Computed values

At the DFT-LDA level, Si-doped tetragonal Hf0.75Zr0.25O2 (P42/nmc) with 3.12% of the cation sites substituted (zero stress, one Hf23Zr8SiO64 special quasirandom structure (SQS)) (remark: not checked against measurements; the tetragonal cell is distorted, and is tetragonal only on average) shows a short lattice constant of the pseudocubic cell of 5.010 Å, an intermediate pseudocubic lattice constant of 5.019 Å and a long-axis lattice parameter of the pseudocubic cell of 5.129 Å.
According to r2SCAN+rVV10, Pr-doped antipolar orthorhombic Pbca HfO2 with 12.5% Pr on the cation sites and 3.12% charge-compensating O vacancies on the O sites (zero stress, one Hf28Pr4O62 special quasirandom structure (SQS)) (remark: not checked against measurements) has a short lattice constant of the pseudocubic cell of 5.076 Å, an intermediate pseudocubic lattice constant of 5.141 Å and a long-axis lattice parameter of the pseudocubic cell of 5.243 Å.
At the r2SCAN meta-GGA level, lanthanum- and chlorine-doped tetragonal Hf0.5Zr0.5O2 (space group P42/nmc) with La on 6.25% of the cation sites and Cl on 3.12% of the anion sites (zero stress, one Hf15Zr15La2O62Cl2 special quasirandom structure (SQS)) (remark: not checked against measurements; the tetragonal cell is distorted, and is tetragonal only on average) shows a short lattice constant of the pseudocubic cell of 5.160 Å, an intermediate pseudocubic lattice constant of 5.204 Å and a long-axis lattice parameter of the pseudocubic cell of 5.260 Å.
According to DFT-LDA, antipolar orthorhombic Hf0.5Zr0.5O2 (Pbca) with 3.12 cat.% Al, 3.12 cat.% Sc and charge-compensating oxygen vacancies (1.56% of O sites) (zero stress, one Hf15Zr15AlScO63 special quasirandom structure (SQS)) (remark: not checked against measurements) has a short lattice constant of the pseudocubic cell of 4.960 Å, an intermediate pseudocubic lattice constant of 5.013 Å and a long-axis lattice parameter of the pseudocubic cell of 5.176 Å.